Computed values

Formula; Symmetry; Theory; Result
Bi3 Ca3 Dy1; #9; r2SCAN+rVV10; "electron mass (at 16° from the normal to the bc plane) 1.1 m_e; electron mass (along b) 1.1 m_e; electron mass (at 16° from c) 1.9 m_e"
langasite-type Ba3Zn3(TeO6)(PO4)2; -; r2SCAN; "electron density of states mass 0.53 m_e; effective density of conduction states at 300 K 9.6e+18 per cm³; distance to the next conduction band 1.80 eV; hole mass 4.4 m_e; hole density of states mass 6.7 m_e; effective density of valence states at 300 K 4.3e+20 per cm³"